Calculated properties

Compound, Space group, System, Theory, Remark, Result
hafnium silicate, I4_1/amd, "substitutional La impurity at the Hf site, spin-polarized, total moment 1 μB at charge state 0 and 0 μB at charge state -1", DFT (r2SCAN), less sure for a partly filled level; such energies were too low in their lab check, classical (Franck-Condon) emission energy for radiative electron capture at charge 0 5.51 eV; vertical photoionization energy for hole emission from charge state 0 0.49 eV
H-covered diamond(111) with one H per top C site, -, "ordered monolayer of the alkyne C12H5F17 (C-H* + R-C≡CH → C-CH=CHR*, R = 1H,1H,2H,2H-perfluorodecyl), Γ = 2.61 molecules nm⁻², 1/cell", r²SCAN+rVV10 on rev-vdW-DF2 geometries, this kind of calculation missed its lab check; such changes were mostly too negative, "work function shift ΔΦ on coating (vacuum-level step, excluding band bending) 0.21 eV"
wurtzite aluminum nitride, P6_3mc, "defect pair of a substitutional Ge impurity at the Al site and the N self-interstitial, charge -1, spin 1/2, about Cs symmetry, nucleus: Ge with 4 N at 1.79 to 2.03 Å, part of the defect and with the most spin", hybrid DFT (HSE06), this charge is never the stable one, CQ(⁷³Ge) 78.7 MHz; η_EFG 0.15; atomic spin population (Voronoi partitioning) 0.317 electrons; net s-electron spin within the atom's projector augmented-wave sphere 0.110 electrons; p-projected spin magnetization within the atom's PAW sphere 0.090 electrons; d-projected spin magnetization within the atom's PAW sphere 0.019 electrons
amorphous Ga-Zn oxide (Ga:Zn = 1:1), -, "O atom (bonded to 2 Ga and 1 Zn; 2.92 Å from the defect) at an O vacancy (charge 0; the missing O was bonded to 3 Ga; nearest metals Ga at 1.6 Å, Ga at 1.7 Å, Ga at 2.4 Å, Zn at 3.0 Å and Zn at 3.4 Å)", DFT (r2SCAN), not checked against measurements; a learned potential made the glass; with the core hole its sign may differ, initial-state O 1s core-level binding energy shift relative to the O average in the defect-free film -0.01 eV; initial-state O 1s core-level binding energy shift relative to the same atom in the defect-free structure -0.10 eV
(101)-oriented alpha-cristobalite SiO2 with 4.9 Q3 Si-OH surface sites per nm², -, "band of the O-H stretch of weakly hydrogen-bonded OH bonded to Si (the lower in wavenumber of 2 such; 2 modes per cell) at the reacting site before the step Ru(chd)(CO)3 → Ru(chd)(CO)2* + CO (chd = 1,3-cyclohexadiene), 1.6 nm² surface cell", r²SCAN+rVV10, such values missed their lab check in r2SCAN+rVV10, harmonic vibrational frequency (intensity-weighted average) 3697 1/cm; harmonic wavenumber after deuteration (H → D) 2693 1/cm
amorphous InGaZnO4 surface at a coverage of 6.9 OH per nm², -, "In atom (in ClHInO; bonded to O and Cl, and to 3 O of the surface) of the adsorbed product of the step O-InCl2* + H2O → O-InCl(OH)* + HCl (earlier: InCl3 monomer binds at O-H and loses Cl as HCl), areal coverage of 0.86 per square nanometer", PBEsol ΔSCF on r²SCAN+rVV10 geometries, "its lab check passed, but had no case like this; one small patch, and a learned potential made the glass; the surface is metastable, as it has a lower form; the product may have lower forms", ΔBE(In 3d5/2) vs. the substrate peak 0.91 eV
gaseous TaCl4(Me-amd), -, "name: tetrachloro(N,N'-dimethylacetamidinato)tantalum", binary-encounter-Bethe (BEB) theory on G0W0 levels//ωB97X-D3(BJ), not checked against measurements, total ionization cross section at an incident electron energy of 10 eV 0.116 Å²; total ionization cross section at an incident electron energy of 12 eV 1.20 Å²; total ionization cross section at an incident electron energy of 15 eV 5.26 Å²; total ionization cross section at an incident electron energy of 20 eV 13.1 Å²; total ionization cross section at an incident electron energy of 30 eV 23.9 Å²; total ionization cross section at an incident electron energy of 50 eV 32.3 Å²
amorphous InGaZnO_x (In/Ga/Zn molar ratio 3/1/2), -, O vacancy holding one H (charge 0; with one electron trapped on metals), DFT (r2SCAN), not checked against measurements; a learned potential made the glass; such forms are almost never the stable ones; most sites may ionize in a larger cell, "σ of the entire EPR pattern (In, Ga and H hfs), avg. of 7 sites 369.2 mT; narrowest overall EPR linewidth (standard deviation) from In, Ga and H hyperfine interactions across 7 sites 64.5 mT; greatest overall electron spin resonance rms line width due to In, Ga and H hyperfine structure among 7 sites 707.9 mT; 1σ spread over 7 sites in the rms width of the full EPR spectrum due to In, Ga and H hyperfine splittings 299.1 mT"
W_4 on clean β-Si3N4(0001), -, "lowest-energy structure found, unreacted with the surface", rev-vdW-DF2, "the same calculation in r2SCAN+rVV10 missed its lab check; the intact adatom is only metastable; the surface is metastable, as it has a lower form", "average adatom–adatom binding energy per atom of the cluster, isolated-adatom reference (positive = attractive) 0.12 eV; adatom detachment energy (one atom, final state an isolated adatom) -0.23 eV"
antiparallel heterobilayer of HfS2 on ZrS2 undergoing interlayer sliding from AbC AcB to AbC BaC, -, "stacking sequence read from the bottom up, capital letters denote anions, lattice-matched by strain", optB86b-vdW, not checked against measurements, ideal interlayer shear strength for sliding from AbC AcB stacking 262 MPa
"thermal ALD of TiSi2 with TiF4 precursor followed by SiH2I2 co-reactant on TiSi2(021) (C49 phase, Si termination, a < c < b)", -, "doses: 10 Pa for 2 s then 100 Pa for 10 s, with 5 s purges", a mean-field microkinetic model on optB88-vdW//rev-vdW-DF2 (worse than guessing on published processes), this model missed its lab check; some by-products' volatility is assumed; a dose's limit may be the assumed depth at some temperatures, "minimum temperature of the ALD window, scanned from 50 to 400 °C 275 °C"
a single Au adatom at an A step (with a square microfacet) of Os(0001), -, -, transition-state theory on RPBE with r²SCAN+rVV10's prefactor, "the same calculation in r2SCAN+rVV10 missed its lab check on barriers; only a scale, as the barrier is under 3 kT", "intralayer hop rate per path on the terrace, 250 °C 6.8e+10 s⁻¹; intralayer hop rate per path on the terrace, 400 °C 1.2e+11 s⁻¹"
ZB indium phosphide, -, "substitutional W impurity at the In site, lowest-energy configuration for each charge state", hybrid DFT (HSE06), -, "triply degenerate eigenvalue of the elastic dipole tensor (q = +1, EF = Ev, > 0 for dilatation of the crystal) -3.2 eV"
4H-silicon carbide, -, "substitutional Cd impurity at the Si site, 4H polytype, charge -1, spin 1/2, on the hexagonal site of Si, about C1 symmetry, nucleus: C with 3 Si at 1.84 to 1.85 Å and 1 Cd at 2.22 Å, with the most spin", PBEsol on HSE06 geometries, -, isotropic ¹³C hyperfine coupling constant 25.1 MHz; axial component b of the carbon-13 hyperfine tensor (A∥ = a + 2b) 31.1 MHz; atomic spin population (Voronoi partitioning) 0.326 electrons
rearranged bare monoclinic HfO2(001) after adsorption of 8.5 HBr/nm², -, "removal of one surface atom as HfBr4(g), 1.05 nm² supercell", RPBE//r²SCAN+rVV10, "not checked against measurements; a rebuilt layer, which a real surface needn't reach; an upper bound", "lowest removal energy found among the sites, with any ligands supplied by the surface 0.14 eV"
gas-phase formation of RuCl2F2 and HCl from RuCl3F and HF by protonolysis, -, -, PBE0-D3(BJ)//ωB97X-D3(BJ), the same calculation in ωB97M-V missed its lab check on activation energies; the saddle lies below the separated products; a ground state's spin is unsure, "activation enthalpy at 298 K (from separated reactants, quintet path) 12.6 kJ/mol"